{"formula": "B at the coincidence interface of Ir(111) with N-terminated WC-type TaN(0001)", "case": "one solute atom per 1.02 nm², matched at 16:13 surface cells, rotated by 13.9°, TaN strained by 2.7% and 2.7%", "xc": "r²SCAN", "remark": "not checked against measurements; an idealized interface, with no sites tried inside the TaN; the fracture surfaces are metastable", "free-surface segregation energy from an interstitial site in bulk Ir (negative if bound), solute on the TaN fracture surface [eV]": -2.16}